Task: estimate the HSE06 hybrid DFT result for O3 Sc2 (#61) ((100) plane strained biaxially by +3.6%).
Answer: calculated direct gap Eg,dir 5.733 eV, hole effective mass (harmonic mean over directions) 1.299 mₑ and average of the two in-plane principal stresses (tension taken as positive) 10.26 GPa
In the lab, unstrained O3 Sc2 (Ia-3) shows a band gap of 6.0 eV (approximate).

Task: estimate the HSE06 hybrid DFT result for In7NP6 (R3m).
Answer: calculated direct gap Eg,dir 0.151 eV

Task: estimate the HSE06 hybrid DFT result for Cs1 Cu2 F4 Tl1 (#23).
Answer: calculated direct gap Eg,dir 4.003 eV

Q: What does evGW0@r2SCAN give for Mo3 Se8 W1 (#187) ((0001) plane strained biaxially by -2%)?
A: The calculated direct gap Eg,dir is 2.264 eV.

Task: estimate the HSE12 result for At2 Cl2 Cs2 Sn1 (#139) (0.5 GPa).
Answer: calculated direct gap Eg,dir 2.226 eV and hole effective mass (harmonic mean over directions) 0.304 mₑ

Task: estimate the HSEsol result for Bi1 Lu1 O6 Sr2 (#12).
Answer: calculated direct gap Eg,dir 3.618 eV

Task: estimate the HSE06 hybrid DFT result for Ag4 Ba1 Se3 (#63).
Answer: calculated direct gap Eg,dir 0.838 eV

Q: What does rSCAN give for Mg1 N2 Zr1 (#156)?
A: The calculated direct gap Eg,dir is 3.405 eV.

Task: estimate the HSE06+D3(BJ) result for C1 Li1 N1 O1 (#148).
Answer: calculated direct gap Eg,dir 6.513 eV

Q: What does HSE06 hybrid DFT give for Cd1 Ge1 I4 (#12) (4 GPa)?
A: The calculated direct gap Eg,dir is 2.630 eV.

Q: What does DFT-LDA give for P8 Se11 Te1 (#1)?
A: The calculated direct gap Eg,dir is 1.537 eV.

Q: What does r2SCANh give for KMgBiI6 (P312)?
A: The calculated direct gap Eg,dir is 3.740 eV.